When monoclinic ordered KTe$_{0.5}$Se$_{1.5}$ (space group P2$_1$/c) is calculated with r2SCAN+rVV10, the slope of E$_g$ versus pressure is -81.0 meV/GPa, the theoretical volumetric deformation potential of the energy gap is 1.06 eV, the theoretical hydrostatic deformation potential of the lowest direct gap (dE/d ln V) is 0.60 eV and the bulk modulus is 13.1 GPa.
We ran r2SCAN shifted to the HSE06 gap on monoclinic Ba$_3$O$_9$PaPu$_2$ (space group C2/m) and found that its theoretical onset–gap separation (E$_{onset}$ − E$_{gap}$) is 0.00 eV, its direct absorption onset at α = 10 μm⁻¹ is 0.92 eV and its photovoltaic efficiency limit of a 0.5 μm film from direct optical transitions is 18.3 %.
We ran r²SCAN on monoclinic AgAu$_2$Ca$_4$ (space group Cm) and found that its density of states at the Fermi level with spin-orbit coupling is 0.56 per eV per atom.
When BaPbCu2F8 (space group I422) is calculated with HSE06, the max abs(m) in Cu atomic spheres is 0.81 μ_B.
When orthorhombic Rb$_2$S$_4$Zn$_3$ (space group Ibam) is calculated with r²SCAN, the conduction-band effective mass is 0.28 mₑ.
We ran r2SCAN+U on MnP2O7 (space group P63/m) and found that its theoretical direct band gap is 2.50 eV.
When monoclinic Cs$_3$O$_9$Pu$_2$Sr (space group Cm) is calculated with r²SCAN, the hole effective mass along [010] is 12 mₑ.
We ran r²SCAN on orthorhombic CuIrLa$_2$Mg$_4$ (space group Amm2) and found that its single-crystal elastic constant C11 is 77.4 GPa, its single-crystal elastic constant C12 is 56.4 GPa, its single-crystal elastic constant C13 is 31.6 GPa, its single-crystal elastic constant C22 is 72.5 GPa, its single-crystal elastic constant C23 is 47.4 GPa and its single-crystal elastic constant C33 is 98.8 GPa.